{"formula": "Zn3NiZr2", "case": "(10-10) surface slab, slab thickness of about 9 Å, indexed in the ordered cell, Zn atoms nearest the surface replaced with Li", "xc": "HSE06", "calculated band gap [eV]": 0.00}
{"formula": "TiZrTe3(010) slab", "sg": "P2_1/m", "case": "slab thickness = 5.7 Å", "xc": "HSE06", "calculated band gap [eV]": 0.34}